a 5-atom Cu cluster on bare hexagonal La2O3(0001), unreacted with the surface by PBEsol (remark: the same calculation in r2SCAN+rVV10 missed its lab check) -> energy of the heaped or upright form less the flat-lying form 0.05 eV
the intermediate in the aqueous cleavage of the Si-Ge bond of SiH2(GeH3)-GeH3 (a cluster model of SiGe) by water (helped by F⁻), 3 further explicit waters, etchant at 1 mol/L, direct path with no adduct; at this point: with the bond broken and a new group on the center by ωB97M-V/SMD//B3LYP-D4 -> net atomic charge of the silicon centre from intrinsic atomic orbitals 0.90 e, partial charge on the leaving germanium from intrinsic atomic orbital analysis -0.39 e, new-bond Si–O Wiberg index 0.75
hexagonal TaN (tantalum nitride) (P$\bar{6}$m2, no. 187), interstitial B ($\mathrm{B_{i}}$), most stable site, B takes a site of N and pushes that atom out, B next to 1 N, host N displaced off the lattice sites by r2SCAN -> lowest of the three local vibrational mode energies of B (host atoms fixed) 78 meV, B vibrational energy ħω (middle of three modes, frozen host lattice) 79 meV, highest B vibrational frequency ħω in the rigid-lattice approximation 104 meV
cyclo[C(CHCH2)CCCHCH] adsorbed on Ru(10-15) by rev-vdW-DF2 (remark: this method missed its lab check) -> ΔE$_{form}$ (ref. CH$_4$(g) and H$_2$(g)) 5.73 eV